DFT results

Formula	Case	Method	Result
third transition state in the aqueous cleavage of the Si-O bond of Si(CH=CH2)(OH)2-OSiH3 (a cluster model of a low-k film or a silane's monolayer) by HF with H3O⁺	3 further explicit waters, etchant at 1 mol/L, its parts already together, associative path; at this point: Si-O breaks	B3LYP-D4/C-PCM	Si(central)–O(leaving) bond length 2.372 Å; magnitude of the imaginary vibrational frequency 97 1/cm
the intermediate in the aqueous cleavage of the Si-O bond of Si(NHSiH3)2(OH)-OSiH3 (a cluster model of silicon oxynitride) by water	3 further explicit waters, in pure water, associative path; at this point: adduct	B3LYP-D4/C-PCM	Si(central)–O(leaving) bond length 1.774 Å
third transition state in the aqueous cleavage of the Si-O bond of SiF3-OSi(NH2)3 (a cluster model of silicon oxynitride) by HF2⁻	3 further explicit waters, etchant at 1 mol/L, associative path; at this point: 3 H transfers	B3LYP-D4/C-PCM	Si(central)–O(leaving) bond length 1.743 Å; magnitude of the imaginary vibrational frequency 567 1/cm
first intermediate in the aqueous cleavage of the Si-O bond of SiF3-OAs(OH)2 (a cluster model of arsenic-doped oxide) by HF	3 further explicit waters, etchant at 1 mol/L, associative path; at this point: adduct	B3LYP-D4/C-PCM	Si(central)–O(leaving) bond length 1.655 Å
first intermediate in the aqueous cleavage of the Si-O bond of Si(NH2)2(OH)-OSiH3 (a cluster model of silicon oxynitride) by HF with H3O⁺	3 further explicit waters, etchant at 1 mol/L, its parts already together, associative path; at this point: adduct	B3LYP-D4/C-PCM	Si(central)–O(leaving) bond length 1.655 Å; new-bond length d(Si–F) 1.715 Å; bond angle between the newly attached and departing groups 93 °
third transition state in the aqueous cleavage of the Si-O bond of Si(OSiH3)(OH)2-OSiH3 (a cluster model of SiO2) by H2O2 (keeping its O-O bond)	3 further explicit waters, etchant at 1 mol/L, associative path; at this point: Si-O breaks	B3LYP-D4/C-PCM	Si(central)–O(leaving) bond length 2.218 Å; magnitude of the imaginary vibrational frequency 113 1/cm
second transition state for hydrolysis of the Si–O bond in the SiO₂ cluster model Si(OH)₃-OSi(OH)₃ in water	3 further explicit waters, in pure water, associative path; at this point: Si-O breaks and H transfer	B3LYP-D4/C-PCM	Si(central)–O(leaving) bond length 1.889 Å; magnitude of the imaginary vibrational frequency 364 1/cm
first intermediate in the aqueous cleavage of the Si-O bond of Si(OH)3-OZr(OH)3 (a cluster model of a silicate of Zr) by acid hydrolysis with H3O⁺	3 further explicit waters, etchant at 1 mol/L, associative path; at this point: adduct	B3LYP-D4/C-PCM	Si(central)–O(leaving) bond length 1.713 Å
gaseous Si(O)MeCl	name: chloro(methyl)oxosilicon	ωB97X-D3(BJ)	Si–O interatomic distance 1.511 Å; Si–C interatomic distance 1.843 Å; Si–Cl interatomic distance 2.027 Å; ∠C–Si–Cl 109 °; ∠C–Si–O 128 °; ∠Cl–Si–O 123 °
reaction intermediate for Si–O bond cleavage by NH₂O⁻ in the SiO₂ cluster model Si(OH)₃-OSiH₃ in aqueous solution	3 further explicit waters, etchant at 1 mol/L, associative path; at this point: adduct	B3LYP-D4/C-PCM	Si(central)–O(leaving) bond length 1.742 Å
second transition state in the aqueous cleavage of the Si-O bond of Si(CH3)(OH)2-OSiH3 (a cluster model of a low-k organosilicate) by water (helped by NH3)	3 further explicit waters, etchant at 1 mol/L, associative path; at this point: Si-O breaks	B3LYP-D4/C-PCM	Si(central)–O(leaving) bond length 2.254 Å; magnitude of the imaginary vibrational frequency 167 1/cm
product complex of the gas-phase ligand exchange Al(CH3CH(CH3)O)(CH3)2 + SiH2Cl2 → Al(CH3)2Cl + SiH2ClOCH(CH3)2	multiplicity = 1	ωB97X-D3(BJ)	Si–O distance (bond formed in the reaction) 1.70 Å; Mayer bond order of the Si–O bond formed in the reaction 0.89
3rd TS of Si-O scission in SiO₂ wet etching (etchant H₃PO₄, water solvent, cluster model Si(OSiH₃)(OH)₂-OSiH₃)	3 further explicit waters, etchant at 1 mol/L, associative path; at this point: Si-O breaks	B3LYP-D4/C-PCM	Si(central)–O(leaving) bond length 2.350 Å; magnitude of the imaginary vibrational frequency 97 1/cm
the transition state of the gas-phase reaction CH3CH2OH + Si(OCH3)(OSiH3)3 → CH3OH + Si(OSiH3)3(OCH2CH3)	singlet path; second reactant: a molecular model of a methoxy group; surface modeled: silica	ωB97X-D3(BJ)	Si···O separation in the nascent bond 1.79 Å; MBO of the forming Si–O bond 0.81
the first transition state in the aqueous cleavage of the Si-O bond of SiF3-OSi(OH)3 (a cluster model of SiO2) by water	3 further explicit waters, in pure water, associative path; at this point: Si-O forms	B3LYP-D4/C-PCM	Si(central)–O(leaving) bond length 1.593 Å; magnitude of the imaginary vibrational frequency 162 1/cm; interatomic distance r(Si-O) for the developing bond 2.227 Å; ∠(incoming group···central atom–leaving group) 84 °
second transition state in the aqueous cleavage of the Si-O bond of Si(OH)3-OPO(OH)2 (a cluster model of phosphosilicate glass) by water (helped by H3PO4)	3 further explicit waters, etchant at 1 mol/L, associative path; at this point: H transfer	B3LYP-D4/C-PCM	Si(central)–O(leaving) bond length 1.836 Å; magnitude of the imaginary vibrational frequency 436 1/cm
SiO₂ model cluster Si(OH)₂F-OSi(OH)₃ at the first transition state of its silicon–oxygen bond cleavage by NH₃ in aqueous medium	3 further explicit waters, etchant at 1 mol/L, associative path; at this point: Si-N forms	B3LYP-D4/C-PCM	Si(central)–O(leaving) bond length 1.625 Å; magnitude of the imaginary vibrational frequency 81 1/cm; interatomic distance r(Si-N) for the developing bond 2.727 Å; ∠(incoming group···central atom–leaving group) 80 °
fourth transition state in the aqueous cleavage of the Si-O bond of Si(NH2)2(OH)-OSiH3 (a cluster model of silicon oxynitride) by water	3 further explicit waters, in pure water, associative path; at this point: Si-O breaks	B3LYP-D4/C-PCM	Si(central)–O(leaving) bond length 2.655 Å; magnitude of the imaginary vibrational frequency 107 1/cm
Si(OH)₂F-OSi(OH)₃ cluster model of SiO₂ at the second transition state of H₃PO₄-mediated Si–O bond hydrolysis in water	3 further explicit waters, etchant at 1 mol/L, associative path; at this point: 2 H transfers	B3LYP-D4/C-PCM	Si(central)–O(leaving) bond length 1.859 Å; magnitude of the imaginary vibrational frequency 629 1/cm
second transition state in the aqueous cleavage of the Si-O bond of Si(CH3)3-OSi(OH)3 (a cluster model of a silylated oxide or low-k film) by OH⁻	3 further explicit waters, etchant at 1 mol/L, associative path; at this point: Si-O breaks	B3LYP-D4/C-PCM	Si(central)–O(leaving) bond length 2.277 Å; magnitude of the imaginary vibrational frequency 88 1/cm
third transition state in the aqueous cleavage of the Si-O bond of Si(OH)3-OAl(OH)2(H2O) (a cluster model of a silicate of Al) by HF	3 further explicit waters, etchant at 1 mol/L, associative path; at this point: H transfer	B3LYP-D4/C-PCM	Si(central)–O(leaving) bond length 1.675 Å; magnitude of the imaginary vibrational frequency 448 1/cm
the first transition state in the aqueous cleavage of the Si-O bond of Si(OSiH3)2(CH3)-OSiH3 (a cluster model of a low-k organosilicate) by OH⁻ with N(CH3)4⁺	3 further explicit waters, etchant at 1 mol/L, its parts already together, associative path; at this point: Si-O forms	B3LYP-D4/C-PCM	Si(central)–O(leaving) bond length 1.643 Å; magnitude of the imaginary vibrational frequency 131 1/cm; interatomic distance r(Si-O) for the developing bond 2.475 Å; ∠(incoming group···central atom–leaving group) 77 °
fourth transition state in the aqueous cleavage of the Si-O bond of Si(OSiH3)F2-OSiH3 (a cluster model of SiO2) by H2PO4⁻	3 further explicit waters, etchant at 1 mol/L, associative path; at this point: H transfer	B3LYP-D4/C-PCM	Si(central)–O(leaving) bond length 1.899 Å; magnitude of the imaginary vibrational frequency 709 1/cm
first transition state in the aqueous cleavage of the Si-O bond of SiH3-OH by HF2⁻	3 further explicit waters, etchant at 1 mol/L, associative path; at this point: Si-F forms and 2 H transfers	B3LYP-D4/C-PCM	Si(central)–O(leaving) bond length 1.678 Å; magnitude of the imaginary vibrational frequency 151 1/cm; interatomic distance r(Si-F) for the developing bond 2.181 Å; ∠(incoming group···central atom–leaving group) 84 °
second transition state of Si-O bond rupture in the wet etching of SiO₂ by aqueous OH⁻ (cluster model Si(OH)₃-OSi(OH)₃)	6 further explicit waters, etchant at 1 mol/L, associative path; at this point: 2 H transfers	B3LYP-D4/C-PCM	Si(central)–O(leaving) bond length 1.656 Å; magnitude of the imaginary vibrational frequency 1034 1/cm
second intermediate along the pathway by which H₂SO₄ breaks the Si–O bond of Si(OSiH₃)F₂-OSiH₃ (a cluster representing SiO₂) in water	3 further explicit waters, etchant at 1 mol/L, its parts already together, associative path; at this point: adduct	B3LYP-D4/C-PCM	Si(central)–O(leaving) bond length 1.887 Å
gas-phase reaction Si(CH3)3(OCH3) + SiH3NHSiH3 → Si(CH3)3(N(SiH3)2) + CH3OH	second reactant: a molecular model of an imide bridge; surface modeled: silicon nitride	ωB97X-D3(BJ)	length of the reacting Si–O bond in the first reactant 1.66 Å; Mayer bond order (MBO) of the reactive Si–O bond in the first reactant 1.12; q_Hirshfeld(Si) in the first reactant 0.43 e; H–N interatomic distance for the bond undergoing reaction in the second reactant 1.01 Å; Mayer bond order of the second reactant's reacting hydrogen–nitrogen bond 0.91
second transition state in the aqueous cleavage of the Si-O bond of Si(OH)-O at a corner of the cube Si8O12, whose other corners bear H (a cluster model of SiO2) by HF with H3O⁺	3 further explicit waters, etchant at 1 mol/L, its parts already together, associative path; at this point: H transfer	B3LYP-D4/C-PCM	Si(central)–O(leaving) bond length 1.669 Å; magnitude of the imaginary vibrational frequency 382 1/cm
the first intermediate in the aqueous cleavage of the Si-O bond of Si(OH)3-OB(OH)2 (a cluster model of borosilicate glass) by water (helped by H3PO4)	3 further explicit waters, etchant at 1 mol/L, associative path; at this point: adduct	B3LYP-D4/C-PCM	Si(central)–O(leaving) bond length 1.737 Å
second intermediate in the aqueous cleavage of the Si-O bond of SiF3-OSi(OH)3 (a cluster model of SiO2) by HF with acetic acid	3 further explicit waters, etchant at 1 mol/L, its parts already together, associative path; at this point: adduct	B3LYP-D4/C-PCM	Si(central)–O(leaving) bond length 1.709 Å
the intermediate in the aqueous cleavage of the Si-O bond of SiH3-OSiH3 (a cluster model of hydrogen silsesquioxane) by water	3 further explicit waters, in pure water, associative path; at this point: adduct	B3LYP-D4/C-PCM	Si(central)–O(leaving) bond length 1.870 Å
the fourth transition state in the aqueous cleavage of the Si-O bond of SiF3-OB(OH)3⁻ (a cluster model of borosilicate glass) by HF with H3O⁺	3 further explicit waters, etchant at 1 mol/L, its parts already together, associative path; at this point: H transfer	B3LYP-D4/C-PCM	Si(central)–O(leaving) bond length 1.894 Å; magnitude of the imaginary vibrational frequency 566 1/cm